Computed values

[r²SCAN+rVV10] HCl adsorbed on the amorphous InGaZnO4 surface carrying 6.9 OH per square nanometre, molecular adsorption, coverage 0.86 nm⁻² (remark: not checked against measurements; one small patch, and a learned potential made the glass; the surface is metastable, as it has a lower form; at best metastable, as a reacted form is lower in r2SCAN+rVV10): energy of adsorption, negative when adsorption is favorable = -0.28 eV